DFT results

We ran DFT (r2SCAN) on a neutral Te vacancy in Sn3STe2 (space group P-3m1) (24-atom cell) and found that its average outward relaxation of the first-neighbor shell around the defect is -0.186 angstrom and its maximum host-atom displacement Δr$_{max}$ is 0.550 angstrom.
When a neutral Cl vacancy (site 2 of 3) in Mg2Cl3Br (space group P3m1) (24-atom cell) is calculated with PBE+D3(BJ), the average outward relaxation of the first-neighbor shell around the defect is -0.048 angstrom and the maximum host-atom displacement Δr$_{max}$ is 0.051 angstrom.
We ran DFT-PBEsol on a neutral As-on-Ga antisite (next to 2 As and 2 P) in Ga3PAs2 (space group Imm2) (30-atom cell) and found that its average outward relaxation of the first-neighbor shell around the defect is 0.134 angstrom and its maximum host-atom displacement Δr$_{max}$ is 0.200 angstrom.
We ran DFT-PBE on a neutral Ti vacancy (VTi) (site 1 of 3) in Nb$_{2}$Ti$_{5}$N$_{7}$ (space group C2/m, no. 12) (42 atoms/cell) and found that its average outward relaxation of the first-neighbor shell around the defect is 0.055 angstrom and its maximum host-atom displacement Δr$_{max}$ is 0.122 angstrom.
We ran DFT-PBEsol on a neutral Hf vacancy (VHf) in MoZr$_{2}$Hf$_{2}$C$_{5}$ (space group R$\bar{3}$m, no. 166) (30 atoms/cell) and found that its average outward relaxation of the first-neighbor shell around the defect is 0.073 angstrom and its maximum host-atom displacement Δr$_{max}$ is 0.236 angstrom.
We ran DFT-PBEsol on a neutral Al vacancy in B2 NiAl (space group Pm-3m) (32-atom cell) and found that its average outward relaxation of the first-neighbor shell around the defect is -0.012 angstrom and its maximum host-atom displacement Δr$_{max}$ is 0.030 angstrom.
We ran DFT (r2SCAN) on a neutral S vacancy (site 1 of 4) in MgZn4S4Se (space group R3m) (30-atom cell) and found that its average outward relaxation of the first-neighbor shell around the defect is -0.305 angstrom and its maximum host-atom displacement Δr$_{max}$ is 0.565 angstrom.
We ran PBE+D3(BJ) on neutral antisite S on the Se sublattice (SSe) in Pt$_{3}$SeS$_{5}$ (space group P3m1, no. 156) (36 atoms/cell) and found that its average outward relaxation of the first-neighbor shell around the defect is -0.033 angstrom and its maximum host-atom displacement Δr$_{max}$ is 0.081 angstrom.
We ran DFT (LDA) on a neutral P vacancy (VP) in K$_{3}$P (space group P6$_{3}$/mmc, no. 194) (24 atoms/cell) and found that its average outward relaxation of the first-neighbor shell around the defect is 0.141 angstrom and its maximum host-atom displacement Δr$_{max}$ is 0.378 angstrom.
We ran DFT-PBEsol on neutral antisite Al on the Sb sublattice (AlSb) (site 2 of 3) in ordered Ga$_{0.75}$Al$_{0.25}$As$_{0.25}$Sb$_{0.75}$ (space group R3m, no. 160) (32 atoms/cell) and found that its average outward relaxation of the first-neighbor shell around the defect is -0.102 angstrom and its maximum host-atom displacement Δr$_{max}$ is 0.110 angstrom.
When neutral antisite Zn on the Si sublattice (ZnSi) in kesterite-type ZnCu$_{2}$SiSe$_{4}$ (32 atoms/cell) is calculated with DFT-PBEsol, the average outward relaxation of the first-neighbor shell around the defect is 0.090 angstrom and the maximum host-atom displacement Δr$_{max}$ is 0.112 angstrom.
We ran DFT (LDA) on neutral antisite Mg on the Zn sublattice (MgZn) in ZnMg$_{2}$O$_{3}$ (space group P$\bar{3}$m1, no. 164) (in-plane biaxial strain of +1.2%, (0001) orientation (pseudocubic {111}), 24-atom simulation cell) and found that its average outward relaxation of the first-neighbor shell around the defect is -0.019 angstrom and its maximum host-atom displacement Δr$_{max}$ is 0.019 angstrom.
We ran DFT-PBE on a neutral K vacancy (9-fold site) in K4ZnAs2 (space group R-3m) (28-atom cell) and found that its average outward relaxation of the first-neighbor shell around the defect is -0.069 angstrom and its maximum host-atom displacement Δr$_{max}$ is 0.367 angstrom.
We ran r2SCAN+D3(BJ) on a neutral W vacancy (VW) (next to 2 S and 4 Se) in ordered W$_{0.4}$Mo$_{0.6}$S$_{0.6}$Se$_{1.4}$ (space group Cm, no. 8) (30 atoms/cell) and found that its average outward relaxation of the first-neighbor shell around the defect is 0.044 angstrom and its maximum host-atom displacement Δr$_{max}$ is 0.466 angstrom.
When a neutral O vacancy (VO) (site 1 of 2) in MnTiSr$_{2}$O$_{6}$ (space group I4/m, no. 87) (40 atoms/cell) is calculated with DFT (LDA), the average outward relaxation of the first-neighbor shell around the defect is 0.075 angstrom and the maximum host-atom displacement Δr$_{max}$ is 0.155 angstrom.
When a neutral Mg vacancy (VMg) in normal spinel In$_{2}$MgO$_{4}$ (28 atoms/cell) is calculated with DFT (r2SCAN), the average outward relaxation of the first-neighbor shell around the defect is 0.183 angstrom and the maximum host-atom displacement Δr$_{max}$ is 0.186 angstrom.
When a neutral Ag vacancy (VAg) in AgLiCl$_{2}$ (space group Pmn2$_{1}$, no. 31) (+0.5% biaxial strain in the (001) plane, 32-atom supercell) is calculated with DFT-PBE, the average outward relaxation of the first-neighbor shell around the defect is 0.035 angstrom and the maximum host-atom displacement Δr$_{max}$ is 0.228 angstrom.
When neutral antisite Mo on the Ta sublattice ($\mathrm{Mo_{Ta}}$) in MoV$_{4}$Ta (space group F$\bar{4}$3m, no. 216) (24 atoms/cell) is calculated with DFT-PBEsol, the average outward relaxation of the first-neighbor shell around the defect is -0.008 angstrom and the maximum host-atom displacement Δr$_{max}$ is 0.015 angstrom.
We ran r2SCAN+D3(BJ) on a neutral Mo vacancy (VMo) in MoSSe (space group Pnma, no. 62) (24 atoms/cell) and found that its average outward relaxation of the first-neighbor shell around the defect is 0.038 angstrom and its maximum host-atom displacement Δr$_{max}$ is 0.535 angstrom.
When a neutral Mo vacancy (VMo) (site 1 of 2) in ordered W$_{0.5}$Mo$_{0.5}$S$_{0.25}$Se$_{1.75}$ (space group Cm, no. 8) (24 atoms/cell) is calculated with PBE+D3(BJ), the average outward relaxation of the first-neighbor shell around the defect is -0.013 angstrom and the maximum host-atom displacement Δr$_{max}$ is 0.500 angstrom.
When a neutral Nb vacancy (VNb) in ordered Ta$_{0.5}$Nb$_{0.5}$C (space group R$\bar{3}$m, no. 166) (28 atoms/cell) is calculated with DFT (r2SCAN), the average outward relaxation of the first-neighbor shell around the defect is 0.038 angstrom and the maximum host-atom displacement Δr$_{max}$ is 0.114 angstrom.
When a neutral C vacancy (VC) (next to 4 Nb) in NbSiC$_{2}$ (space group P3m1, no. 156) (32 atoms/cell) is calculated with DFT (LDA), the average outward relaxation of the first-neighbor shell around the defect is -0.197 angstrom and the maximum host-atom displacement Δr$_{max}$ is 0.276 angstrom.
When a neutral Cd vacancy (VCd) in ordered Cd$_{0.25}$Zn$_{0.75}$S$_{0.25}$Se$_{0.75}$ (space group R3m, no. 160) (32 atoms/cell) is calculated with DFT (LDA), the average outward relaxation of the first-neighbor shell around the defect is -0.258 angstrom and the maximum host-atom displacement Δr$_{max}$ is 0.290 angstrom.
We ran DFT-PBEsol on neutral Rb on the K site in Au3KRb2Sb2 (space group R-3m, #166) (32 atoms per supercell) and found that its average outward relaxation of the first-neighbor shell around the defect is 0.006 angstrom and its maximum host-atom displacement Δr$_{max}$ is 0.015 angstrom.
When a neutral Se vacancy (VSe) (site 3 of 3) in ordered MoS$_{0.5}$Se$_{1.5}$ (space group P3m1, no. 156) (24 atoms/cell) is calculated with PBE+D3(BJ), the average outward relaxation of the first-neighbor shell around the defect is -0.032 angstrom and the maximum host-atom displacement Δr$_{max}$ is 0.044 angstrom.
We ran DFT-PBE on a neutral N vacancy (next to 2 Si and 1 Ti) in TiSiN2O (space group Cc) (30-atom cell) and found that its average outward relaxation of the first-neighbor shell around the defect is -0.111 angstrom and its maximum host-atom displacement Δr$_{max}$ is 0.182 angstrom.
When neutral antisite Te on the Se sublattice (TeSe) in TeSe$_{2}$ (space group P4$_{3}$2$_{1}$2, no. 96) (24 atoms/cell) is calculated with DFT-PBE, the average outward relaxation of the first-neighbor shell around the defect is 0.061 angstrom and the maximum host-atom displacement Δr$_{max}$ is 0.160 angstrom.
We ran DFT (r2SCAN) on a neutral Te vacancy (VTe) (site 1 of 6) in Zn$_{2}$MgTe$_{3}$ (space group Cm, no. 8) (36 atoms/cell) and found that its average outward relaxation of the first-neighbor shell around the defect is -0.012 angstrom and its maximum host-atom displacement Δr$_{max}$ is 1.281 angstrom.
We ran DFT-PBEsol on neutral antisite Al on the In sublattice (AlIn) in ordered In$_{0.25}$Ga$_{0.25}$Al$_{0.5}$P (space group Pm, no. 6) (32 atoms/cell) and found that its average outward relaxation of the first-neighbor shell around the defect is -0.137 angstrom and its maximum host-atom displacement Δr$_{max}$ is 0.140 angstrom.
We ran DFT-PBEsol on a neutral Cl vacancy (site 1 of 3) in Cs6Cl5Br (space group Cmmm) (24-atom cell) and found that its average outward relaxation of the first-neighbor shell around the defect is 0.028 angstrom and its maximum host-atom displacement Δr$_{max}$ is 0.028 angstrom.
We ran DFT (r2SCAN) on a neutral As vacancy (VAs) (site 2 of 4) in ordered Ga$_{0.125}$Al$_{0.875}$As$_{0.5}$Sb$_{0.5}$ (space group P1, no. 1) (32 atoms/cell) and found that its average outward relaxation of the first-neighbor shell around the defect is -0.119 angstrom and its maximum host-atom displacement Δr$_{max}$ is 0.480 angstrom.
We ran DFT-PBE on a neutral Zn vacancy (VZn) (4-fold site) in CaZn$_{2}$AsBi (space group P3m1, no. 156) (30 atoms/cell) and found that its average outward relaxation of the first-neighbor shell around the defect is -0.241 angstrom and its maximum host-atom displacement Δr$_{max}$ is 0.377 angstrom.